Simulation summary

Within ωB97X-D3(BJ), the transition state of the gas-phase ligand exchange Hf(N(CH3)2)4 + Si2H6 → HfH(N(CH3)2)3 + CH3N(CH3)SiH2SiH3 (singlet pathway) is found to have a forming Si–N bond length of 1.97 Å and a Mayer bond order of the forming Si-N bond of 0.65.
Within PBEsol on HSE06 geometries, N on O's site next to P on Si's site in ZrSiO4 in I41/amd (charge +1, spin 1/2, about Cs symmetry, nucleus: Zr with 7 O at 2.09 to 2.30 Å and 1 N at 2.26 Å, 2.26 Å from the atom with the most spin) (remark: the isotropic part is numerically unsure by about 3 MHz; the isotropic part lacks core polarization) is found to have a ⁹¹Zr isotropic hyperfine coupling constant of 9.74 MHz.
Within DD-r2SCAN, an Au substitutional on Ti (Au<sub>Ti</sub>) in rutile (O<sub>2</sub>Ti) (magnetic moment 1 μB in charge state 0 and 0 μB in charge state -1, metastable configuration in charge states 0 and -1) (remark: one charge is never the lowest (negative U); depends on the cell's size; the host also self-traps holes; a lower state was found; such values missed their lab check) is found to have a luminescence band width at 0 K for capture of a hole by the defect with charge -1 of 0.55 eV.
one additional F atom incorporated in an amorphous Ti<sub>47</sub>N<sub>33</sub>O<sub>20</sub> matrix (ensemble average over cells, tunneling effects ignored) was studied in r2SCAN + harmonic transition-state theory (remark: not checked against measurements; a site's energy may be too low, if the glass itself settled; a most stable site has a host atom moved to another place, and a lower one may have been missed; the glass itself settled at a site, which makes this unsure; the glass itself settled at a saddle, which makes this unsure; a cell of the glass isn't fully settled; the settled glass's own saddles weren't calculated, which makes the barrier unsure; for H in metallic glasses such barriers are mostly above the measured ones; a learned potential made the glass; may be off by several orders of magnitude), where its log10 of the diffusion coefficient in m²/s at 25 °C equals -52.2, its log10 of the diffusion coefficient in m²/s at 100 °C equals -43.1 and its log10 of the diffusion coefficient in m²/s at 400 °C equals -27.0.